Calculated properties

Q: What does a collision-limit estimate on ωB97M-V//PBE0-D3(BJ) give for the gas-phase reaction SiF3Cl → SiF2Cl + F (remark: not checked against measurements)?
A: The log10 k∞ (s⁻¹), upper bound, 200 °C is -55.9, the log10 k∞ (s⁻¹), upper bound, 300 °C is -43.0 and the log10 k∞ (s⁻¹), upper bound, 400 °C is -33.9.

Q: What does rev-vdW-DF2 give for an adlayer of atomic Cl on Si-terminated PtSi(011) (axes b < a < c) (1.58 nm² cell) (remark: not checked against measurements)?
A: The mean formation energy per adsorbate at 0.6 per nm², against Cl2(g) is -2.40 eV, the mean formation energy per adsorbate at 2.5 per nm², against Cl2(g) is -2.43 eV, the mean formation energy per adsorbate at 3.8 per nm², against Cl2(g) is -2.43 eV, the mean formation energy per adsorbate at 5.1 per nm², against Cl2(g) is -2.43 eV, the mean formation energy per adsorbate at 5.7 per nm², against Cl2(g) is -2.27 eV and the mean formation energy per adsorbate at 6.3 per nm², against Cl2(g) is -2.15 eV.

Task: estimate the DFT-r2SCAN result for the W-N pair (W on Al's site and interstitial N) in Al [Fm-3m] (108-site supercell, 2.08 Å apart, sharing no host neighbours, N beside 3 Al) (remark: not checked against measurements; the interaction reaches far, so further shells and periodic images may matter).
Answer: Eb (positive if bound) -0.813 eV

Q: What does r2SCAN on r2SCAN+rVV10 geometries give for intact adsorbed Al2Me6 on low-cristobalite SiO2 (101) facet terminated by single silanols at 4.9/nm² (coverage 0.61 per nm²) (remark: partly dissociated, with a bond stretched by over 18%)?
A: The change in vacuum level on adsorption (after minus before) is 0.11 eV.

Q: What does rev-vdW-DF2 give for Ru in place of one Si atom 1.9 Å below the Si-terminated TaSi2(10-12) surface (remark: this method missed its lab check on pure metals)?
A: The substitutional formation energy E_form (Ru supplied by solid ruthenium, Si removed to solid silicon) is 1.13 eV and the segregation energy E_seg with respect to the same type of site at a depth of 4.2 Å (negative if this site is favoured) is -0.54 eV.

Task: estimate the ωB97M(2) with measured sublimation enthalpies result for the reaction MoO2Cl2(g) + 2/3 NH3(g) → Mo(s) + 1/3 N2(g) + O2(g) + 2 HCl(g) (remark: the same calculation in ωB97M-V missed its lab check).
Answer: ΔH_rxn(298 K) 5.06 eV

Task: estimate the r2SCAN+rVV10//rev-vdW-DF2 result for the reaction Al(CH3CH(CH2)CH3)3* + TiCpCl3* → Al(CH3CH(CH2)CH3)3Cl* + TiCpCl2* on Al-terminated Al3Ti(110) (remark: the same calculation in rev-vdW-DF2 missed its lab check; may include the slab's own magnetism; only an estimate, as no saddle converged).
Answer: E_act vs. separately adsorbed reactants 0.39 eV

Q: What does DFT-r2SCAN give for an O atom (bonded to 4 In; 3.40 Å from the defect) at an O vacancy holding one H (charge +1; as H on metal; the missing O was bonded to 4 In; nearest metals In at 2.2 Å, In at 2.3 Å, In at 2.5 Å, In at 2.7 Å and Zn at 2.9 Å) in In-Zn-O in the amorphous phase (In:Zn at. ratio 5:1) (remark: not checked against measurements; a learned potential made the glass; without the cell's charged background, about 0.2 eV higher per unit of positive charge; with the core hole its sign may differ)?
A: The initial-state O 1s core-level binding energy shift relative to the O average in the defect-free film is -0.01 eV and the defect-induced initial-state shift in the O 1s binding energy of the same atom is -0.07 eV.

Q: What does r2SCAN+rVV10 give for the tetragonal (P42/nmc) phase of ZrO2 doped with Ca on 3.12% of cation sites, with 1.56% of the O sites vacant for charge compensation (clamped to the polar phase's (001) plane at +1% biaxial strain, in its own lowest orientation, one quasi-random Zr31CaO63 cell)?
A: The mass per unit volume is 5.832 g/cc and the effective frequency of the polar phonons is 176 cm-1.

Q: What does ωB97M-V//ωB97X-D3(BJ) give for the unimolecular decomposition of the isolated SnCl2(CO) cation to SnCl2 + CO⁺ (remark: not checked against measurements)?
A: The E_diss at 0 K is 4.93 eV.

Q: What does transition-state theory on optB88-vdW//r2SCAN+rVV10 give for RuO4 adsorbed on a full inhibitor layer of N,N-dimethylaniline (bound by PhNMe2 → C8H10N* + ½ H2; 1.9 per nm²) on clean (0001) surface of ruthenium (1.57 nm² cell) (remark: not checked against measurements; its electronic state is in doubt; with estimated vibrations)?
A: The Arrhenius activation energy of molecular desorption at 250 °C is 2.29 eV, the log10(k_des/s⁻¹) for molecular desorption at 150 °C is -9.6, the log10(k_des/s⁻¹) for molecular desorption at 250 °C is -4.4 and the log10(k_des/s⁻¹) for molecular desorption at 350 °C is -0.8.

Q: What does r2SCAN+rVV10 give for a B atom (bonded to 3 O) of gaseous triisopropoxyborane (B(OiPr)3) (isolated molecule)?
A: The bond distance R(B–O) is 1.37 Å.

Q: What does LAK on r2SCAN geometries give for a Zn atom (neighbours O at 1.90, 1.96, 2.03 and 2.16 Å; nearest metal Zn at 3.04 Å; 4.82 Å from the defect) at an O vacancy (charge +1; the missing O was bonded to 2 In and 1 Ga; nearest metals In at 1.5 Å, Ga at 2.6 Å, In at 2.7 Å, Zn at 3.2 Å and In at 4.7 Å) in amorphous In-Ga-Zn oxide (In:Ga:Zn = 4:1:1) (remark: a learned potential made the glass; this form is never the stable one in HSE06)?
A: The atomic s spin population ρs in the PAW sphere is 0.003 electrons, the p spin population ρp inside the atom's PAW sphere is 0.002 electrons and the net spin of d character in the atom's projector augmented-wave sphere is 0.000 electrons.

Task: estimate the DFT-PBEsol result for the band of the symmetric Mo-O stretch of O bonded to Mo (one mode per cell) at the reacting site after the step Si-H* + MoO2Cl2 → Si-MoO2Cl* + HCl on (2×1)-reconstructed Si0.5Ge0.5(100) surface with each dimer atom capped by a single H (1.2 nm² cell) (remark: not checked against measurements; one random arrangement of the alloy; the product may have lower forms).
Answer: IR intensity per cell with the field normal to the surface 45 km/mol

Task: estimate the HSE06 on r2SCAN geometries result for a Ga atom (bonded to 4 O; 3.14 Å from the defect) at interstitial H (charge +1; as a hydroxyl; nearest metals Zn at 2.6 Å, Zn at 2.6 Å, Zn at 2.7 Å, In at 2.9 Å and Ga at 3.1 Å) in amorphous InGaZnO4 cooled from the melt at 270 K/ps (remark: such values missed their lab check; a learned potential made the glass).
Answer: ⁷¹Ga QCC (C_Q) -25.1 MHz

Q: What does DFT-r2SCAN give for Cu_i in amorphous Y2Si2O7 (charge -1, Fermi level at mid-gap, mean over cells' lowest sites) (remark: not checked against measurements; a learned potential made the glass; the glass settled further in some cells)?
A: The insertion energy relative to bulk Cu is 3.27 eV and the E_sol (ref. free Cu atom) is -0.63 eV.

Task: estimate the ωB97M-V//r2SCAN+rVV10 result for CO adsorbed on bare wurtzite ZnO(10-10) (coverage 0.75 per nm², intact).
Answer: energy of adsorption, negative when adsorption is favorable -0.50 eV

Task: estimate the LC-ωPBE-D3(BJ)/SMD//B3LYP-D4 result for the oxidation of the Si-Si bond in the silicon cluster model Si(SiH3)F2-SiH3 by Cl2 in aqueous solution (3 further explicit waters, etchant at 1 mol/L, an alternative to the lowest path found, one-step oxidation) (remark: this method missed its lab check).
Answer: Gibbs free energy of activation ΔG‡ at 25 °C for the greatest climb from the reactants or any previously reached minimum 76.1 kJ/mol

Q: What does r2SCAN-D4//ωB97X-D3(BJ) give for the gas-phase dissociative ionization e⁻ + TaCl2(OH) → TaCl(OH) + Cl⁺ + 2 e⁻ (remark: not checked against measurements; a ground state's spin is unsure)?
A: The thermochemical threshold at 0 K is 17.98 eV.

Task: estimate the DFT-HSE06 result for wurtzite-structure GaN containing 33.3 at.% zinc and 16.7 at.% niobium relative to total cations (stress-free, one quasi-random Ga24Zn16Nb8N48 cell, single domain) (remark: not checked against measurements).
Answer: elastic constant C11 278 GPa, elastic constant C12 124 GPa, elastic constant C13 98 GPa, elastic constant C33 247 GPa and elastic constant C44 71 GPa

Task: estimate the ωB97M-V//ωB97X-D3(BJ) result for gaseous NbO(NH2) (name: amidooxoniobium) (remark: the singlet is spin-contaminated, so the true gap is probably about twice this).
Answer: triplet-to-singlet electronic energy change 0.18 eV

Q: What does r2SCAN+rVV10//rev-vdW-DF2 give for SiBr3N(CH3)2(ads) on NbSi2(10-12) with Si termination (remark: the same calculation in rev-vdW-DF2 missed its lab check on binding energies)?
A: The harmonic Gibbs free energy of adsorption at 10 Pa and 200 °C is 0.64 eV, the harmonic Gibbs free energy of adsorption at 10 Pa and 300 °C is 0.93 eV and the harmonic Gibbs free energy of adsorption at 10 Pa and 400 °C is 1.21 eV.

Task: estimate the r2SCAN+rVV10 result for Fe-doped polar orthorhombic HfO2 (Pca2₁) with Fe on 12.5% of cation sites and charge-compensating vacancies on 3.12% of O sites (stress-free, one quasi-random Hf28Fe4O62 cell) (remark: not checked against measurements).
Answer: unit-cell parameter a 5.222 Å, b lattice parameter 5.003 Å and unit-cell parameter c 5.044 Å

Q: What does HSE06 on r2SCAN geometries give for an O atom (bonded to 1 Ga and 2 Zn; 3.22 Å from the defect) at an O vacancy holding two H (charge 0; as two H on metals; the missing O was bonded to 1 Ga and 3 Zn; nearest metals Ga at 1.8 Å, Zn at 2.0 Å, Zn at 2.2 Å, Zn at 2.2 Å and Ga at 3.0 Å) in amorphous 1:3:2 indium-gallium-zinc oxide (remark: such values missed their lab check; a learned potential made the glass)?
A: The ¹⁷O quadrupole coupling constant (C_Q) is 4.86 MHz.